Compound	Space group	Theory	Volume per atom [Å^3/atom]
CaHgSn	P6_3mc	GGA-PBEsol	26
Ni2Cu4Sn7Sb	Pm	PET-OMat-S (machine-learned potential)	20
HfSnS3Se	Pm	rev-vdW-DF2	24
Eu2NiCuAl4	Pm	r²SCAN	20